Crystal & Symmetry & System & Theory & Remark & Result \\
\hline
reaction Co(Me-amd)2(g) + 2/3 Si3H8(g) → CoSi2(s) + 2 CH3NC(CH3)NCH2(g) + 11/3 H2(g) & - & Me-amd: N,N'-dimethylacetamidinate & r2SCAN+rVV10//rev-vdW-DF2 & this method missed its lab check, putting depositions too far uphill & ΔE_elec of reaction 0.25 eV; thermodynamic driving force as ΔG of reaction at 200 °C, each gas at 1 bar -2.26 eV; thermodynamic driving force as ΔG of reaction at 300 °C, each gas at 1 bar -2.69 eV; thermodynamic driving force as ΔG of reaction at 400 °C, each gas at 1 bar -3.13 eV \\
BP & F4̄3m & 90° Shockley partials, Burgers vector 1/6⟨112⟩, line along ⟨110⟩, glide plane (111), core structure: glide set, with the single-period reconstruction, dipole array with cores 16 Å apart & r2SCAN & not checked against measurements; the cell has little or no gap, so it may not be converged & smallest bond angle in the boron-core dislocation structure 97 degrees; max. bond angle, B dislocation core 134 degrees \\
C & Fd-3m & interstitial Zn, charge -1, 1 unpaired electron, no free-carrier scattering, 1e20 defects/cm³ & PBEsol (partly with r2SCAN force constants) + T-matrix and Boltzmann transport & the same calculation in r2SCAN missed its lab check on dopants that give free carriers; leaves out scattering by the defect's spin or reorientation; from a small supercell, whose images affect the defect strongly & lattice thermal conductivity reduction at 300 K 80 %; 1/κ_defective − 1/κ_pristine at 300 K 1.8 m K/kW \\
amorphous TiO₂ surface with an OH density of 4.1 nm⁻² & - & H2 adsorbed on a full inhibitor layer of ethanol (bound by EtOH + OH* → C2H5O* + H2O; 4.1 per nm²), surface cell area 1.46 nm² & r2SCAN+rVV10 & one patch of a glass that a learned potential made & change in the cell's dipole moment on adsorption (positive if its positive end points outward) -0.01 e Å; ΔE_ZPE of adsorption 0.05 eV; harmonic adsorption entropy at 250 °C and 1 bar -70 J/(mol K) \\
gas-phase ion-pair formation e⁻ + AlH(vinyl) → AlH⁺ + C2H3⁻ + e⁻ & - & - & PBE0-D3(BJ)//ωB97X-D3(BJ) & not checked against measurements & 0 K thermochemical threshold energy 10.02 eV \\
amorphous SiO2 with 4.1 OH per nm² & - & band of the rock of CH3 bonded to C (mixed with the C-C stretch of CH2 bonded to C and Si; wag of CH2 bonded to C and Si; the higher in wavenumber of 2 such; one mode per cell) at the reacting site after the step O-H* + Si(nPr)Cl3 → O-Si(nPr)Cl2* + HCl, 1.5 nm² cell & PBEsol & not checked against measurements; one small patch, and a learned potential made the glass; the product may have lower forms; rough, from few k-points & IIR per cell (in-plane, x + y) 33 km/mol \\
a single Mo adatom on W(110) & - & - & r2SCAN+rVV10 & - & nearest W neighbor distance at the minimum-energy binding site 2.44 Å; adsorption height at the most stable site, measured from the clean surface's topmost atom 1.84 Å; Bader charge at the most stable site -0.10 e; abs(μ_spin) on the adatom (Hirshfeld, lowest site) 0.00 μ_B \\
gas-phase reaction Mo(CO)5 + Si(NH2)4 → MoH(NHSi(NH2)3)(CO)5 & - & second reactant: a molecular model of an amino group; surface modeled: silicon nitride & ωB97X-D3(BJ) & - & atomic charge of Mo in the first reactant from Hirshfeld population analysis 0.27 e; length of the reacting H–N bond in the second reactant 1.01 Å; second-reactant Mayer bond order for the H–N bond that undergoes reaction 0.95 \\
amorphous Si3N4 with 4.3 NH2 and 4.3 NH per nm² & - & reaction N-H* + Mo(NMe2)4 → N-Mo(NMe2)3* + HNMe2 (Mo(NMe2)4 = tetrakis(dimethylamido)molybdenum) at a full inhibitor layer of acetic acid (bound by AcOH + NH2* → C2H3O2* + NH3; 4.3 per nm²), 1.16 nm² cell & rev-vdW-DF2//r2SCAN+rVV10 & not checked against measurements; its edge-sharing tetrahedra may be unusually reactive; one patch of a glass that a learned potential made; the slab has a lower form & transition-state energy referenced to the reactants at infinite separation 1.43 eV; ΔE‡ (from the adsorbed state) 2.03 eV; change in transition-state energy due to the inhibitor (inhibited − uninhibited, most favorable site on each) 1.39 eV \\
reaction CN* → C* + N* on Si-terminated Mo₅Si₃(110) & - & - & optB88-vdW//rev-vdW-DF2 & the same calculation in rev-vdW-DF2 missed its lab check & ETS − EIS, with the adsorbed reactant as initial state 2.12 eV \\
amorphous Si-O-C network in which 9% of the atoms are C and none are H (model stoichiometry Si₄₂C₁₀O₆₄) & - & one H2 molecule, lowest-energy interstitial site of one cell, centre 3.05 Å from the nearest pristine host atom, shortest contact with the host H···O 2.75 Å & rev-vdW-DF2 on r2SCAN+rVV10 geometries & not checked against measurements; the glass is a bond-switching model & solution energy (relative to the free gas, negative if bound) -0.15 eV \\
a-InGaZnO (In:Ga:Zn = 3:1:1) & - & Zn atom (neighbours O at 1.99, 1.99 and 2.00 Å; H at 1.78 Å; nearest metal In at 3.10 Å; 1.78 Å from the defect) at an O vacancy holding one H (charge +1; as H on metal; the missing O was bonded to 1 In and 3 Zn; nearest metals In at 2.0 Å, Zn at 2.1 Å, Zn at 2.2 Å, Zn at 2.7 Å and Zn at 3.2 Å) & r2SCAN & not checked against measurements; a learned potential made the glass; without the cell's charged background, about 0.2 eV higher per unit of positive charge; with the core hole its sign may differ & initial-state Zn 1s binding energy relative to the average for zinc in the defect-free film 0.93 eV; defect-induced initial-state shift in the Zn 1s binding energy of the same atom 0.82 eV \\
gaseous PdCp(allyl) & - & name: (allyl)(cyclopentadienyl)palladium & binary-encounter-Bethe (BEB) theory on Hartree-Fock orbitals with an ωB97M-V threshold & not checked against measurements; Hartree-Fock's electronic state may differ from DFT's & peak total electron-impact ionisation cross-section 23.7 Å²; peak position of the electron-impact ionization cross section 76 eV \\
amorphous ternary oxide containing indium and zinc in a mole ratio of 1 to 3 & - & O atom (bonded to 1 In and 3 Zn; 2.99 Å from the defect) at interstitial H (charge -1; as a hydroxyl; nearest metals In at 2.3 Å, Zn at 2.4 Å, Zn at 2.6 Å, In at 2.7 Å and Zn at 2.7 Å) & LAK on r2SCAN geometries & such values missed their lab check; a learned potential made the glass; it may ionize in a larger cell; metals trap two of the electrons, and in HSE06 such forms are almost never as stable as charge +1; the sign means little, as η is near 1 & C_Q (e²qQ/h) of ¹⁷O 3.19 MHz \\
glassy InGaZnO₄ & - & O atom (bonded to 1 In, 1 Ga and 2 Zn; 3.64 Å from the defect) at an O vacancy holding one H (charge +1; as H on metal; the missing O was bonded to 1 In, 1 Ga and 2 Zn; nearest metals Ga at 2.0 Å, Zn at 2.2 Å, Zn at 2.4 Å, In at 3.0 Å and Ga at 3.1 Å) & HSE06 on r2SCAN geometries & such values missed their lab check; a learned potential made the glass & C_Q (e²qQ/h) of ¹⁷O 3.19 MHz \\
oxygen vacancy in amorphous Ga–Zn–O (Ga:Zn = 2:1) & - & simulation cell of 168 atoms, sample ID 2 & HSE06 + transition-state theory with r2SCAN prefactors & a learned potential made the glass; not checked against measurements & log10 D (cm²/s) at 100 °C, EF at the CBM, with trapping in charge state 0 -29.8; log10 D (cm²/s) at 200 °C, EF at the CBM, with trapping in charge state 0 -23.5; log10 D (cm²/s) at 300 °C, EF at the CBM, with trapping in charge state 0 -19.3; log10 D (cm²/s) at 400 °C, EF at the CBM, with trapping in charge state 0 -16.4 \\
gaseous AlCCl2H3O in the saturated vapor over solid Al3(OMe)3Cl6 & - & molecular crystal, space group P21/c, 4 formula units per primitive cell & rev-vdW-DF2 & this method missed its lab check on differences between like compounds; melting and decomposition are ignored; this method overstates metal-organics' vapor pressures, on average over tenfold; this functional's sublimation energies depend on the pseudopotentials & molar fraction at a saturation vapour pressure of 1 Torr 1e-11 \\
β-Ga₂O₃ & - & Na-for-Ga substitution, Ga_oct site, charge state -2, n_def = 1 × 10²⁰ cm⁻³, scattering by free carriers not included & r2SCAN + T-matrix and Boltzmann transport & this method missed its lab check on dopants that give free carriers; the defect's scattering is probably a little low & average inverse relaxation time for phonon-defect scattering at 1.5 THz (force-constant change ΔK only) 1.5 ns⁻¹; average inverse relaxation time for phonon-defect scattering at 2 THz (force-constant change ΔK only) 6.2 ns⁻¹; average inverse relaxation time for phonon-defect scattering at 3 THz (force-constant change ΔK only) 48 ns⁻¹; average inverse relaxation time for phonon-defect scattering at 4 THz (force-constant change ΔK only) 75 ns⁻¹; average inverse relaxation time for phonon-defect scattering at 6 THz (force-constant change ΔK only) 80 ns⁻¹ \\
Hf₀.₅Zr₀.₅O₂:Gd (Pca2₁, 6.25% cation-site substitution, 1.56% of O sites vacant for charge balance) & - & (111) layer strained biaxially by 0%, random alloy modelled by a single Hf₁₅Zr₁₅Gd₂O₆₃ SQS, no domain walls, long axis as 1 and polarization direction as 3, fluorite taken as the nonpolar reference & LDA & not checked against measurements & elastic constant C11 392 GPa; elastic constant C22 387 GPa; elastic constant C33 376 GPa; elastic constant C23 132 GPa; elastic constant C13 131 GPa; elastic constant C12 164 GPa \\
near-interface N dangling bond back-bonded to two Si for Si₃N₄ on polar GaN faces & - & 2.4 Å into the amorphous Si3N4 from interface 2, the N face, (000-1), of GaN against Si3N4, total charge 0, reaction: N-H + H′2 → N-H′ + HH′ & RPBE & one path at one site in one model; an end point may not be fully relaxed; more than one step, with one saddle converged; not checked against measurements & energy of the transition state with respect to a lone neutral passivated site and a free H₂ molecule 1.93 eV \\
O-site N in amorphous Ga-Zn mixed oxide ([Ga]:[Zn] = 1:1) & - & where the host O had one 1.80 Å bond to Ga and two bonds to Zn of 1.85 and 1.96 Å & HSE06 & a learned potential made the glass; not checked against measurements, and a related check on crystals missed; one site in one model & (+/-) charge transition level above the VBM 1.83 eV \\
a 4-atom Mo cluster on a free monolayer of MoS2, with one top S in 16 missing & - & unreacted with the surface & PBEsol & the same calculation in r2SCAN+rVV10 missed its lab check; rests on an intact structure that is metastable against reacting with the surface; the flat form isn't level & energy of the heaped or upright form less the flat-lying form -0.17 eV \\
parallel-stacked BN bilayer with the top-layer anions directly above the bottom-layer cations & - & layers pressed together at 0.5 GPa, registry given from bottom to top, anions as capital letters & LDA & not checked against measurements & absolute VBM position (referenced to the vacuum above) -5.974 eV; CBM vs. vacuum (top surface) -1.667 eV \\
Os & P63/mmc & free-standing 0.87 nm diameter [10-10] nanowire, 20 atoms per repeat & r2SCAN & - & proportion of bulk bonds up to 3.21 Å long missing from the unrelaxed as-cut structure 30 %; fraction of atoms with CN < CN_bulk in the ideal bulk-truncated structure 80 % \\
bond scission of adsorbed CH₂CCHC that gives CHCCHC* and H* on rhodium (111) & - & - & optB88-vdW//rev-vdW-DF2 & the same calculation in rev-vdW-DF2 missed its lab check & ETS − EIS, with the adsorbed reactant as initial state 0.85 eV \\
gaseous Ru(acac)2 & - & acac: acetylacetonato & ωB97M-V//PBE0-D3(BJ) & - & E(singlet) − E(triplet) 56.6 kJ mol⁻¹ \\
clean C54-TiSi₂(001) & - & F atom (in F4Mo; bonded to Mo, and to Ti of the surface; one of 2 alike) of reacted MoF6 (split into F4Mo (on Si and Ti) and 2 × F (on Ti)), coverage 0.64 × 10¹⁴ cm⁻² & r2SCAN+rVV10 & the thin slab distorts; the surface is metastable, as it has a lower form; other products may be lower & bond length d(F-Mo) 2.07 Å; adsorbate–surface F–Ti bond length 1.98 Å; Δz above the uppermost heavy atom of the adsorbate-free surface 2.0 Å \\
electron-induced dipolar dissociation of gaseous SiHClI₂ into I⁻ and SiHClI⁺ & - & - & r2SCAN-D4//ωB97X-D3(BJ) & not checked against measurements & 0 K thermochemical threshold energy 7.61 eV \\
the aqueous equilibrium [Sr(H2O)9]²⁺ + F⁻ ⇌ [SrF(H2O)7]⁺ + 2 H2O & - & - & LC-ωPBE-D3(BJ)/SMD//B3LYP-D4 with no outer waters & the same calculation in ωB97M-V/SMD missed its lab check; the method's mean absolute error on like measurements is 8.8 log units & decadic logarithm of the complexation constant at 25 °C 11.2 \\
w-Al₀.₈₃Sc₀.₁₇N:Ga with Ga at 16.7% of cation sites & - & relaxed lattice parameters and positions (zero stress), one Al₃₂Sc₈Ga₈N₄₈ SQS, no configurational averaging & HSE06 & - & ε⊥(0) relative to c at fixed strain 8.78; static dielectric constant along c at fixed strain 10.90 \\
product complex of the gas-phase ligand exchange Ir(acac)(CO)2 + AlH(CH3)2 → IrH(CO)2 + Al(acac)(CH3)2 & - & singlet; acac: acetylacetonate & PBE0-D3(BJ)//ωB97X-D3(BJ) & not checked against measurements & H_rel (298 K, separated reactants as zero) -191.9 kJ mol⁻¹ \\
hydrogen-passivated silicon (110) surface outside the reaction site & - & reaction SiCl4(g) → SiCl3* + Cl* (dissociative adsorption) at two top atoms that surface each other across a trough (bare Si and bare Si), 1.25 nm² supercell & rev-vdW-DF2//r2SCAN+rVV10 & r2SCAN+rVV10 missed its lab check on barriers & transition-state energy relative to the adsorbed state 0.37 eV; apparent barrier referenced to separated reactants 0.05 eV; activation energy of the reverse reaction 2.33 eV; energetic span δE, max(Ej − Ei) with state j after state i 0.37 eV \\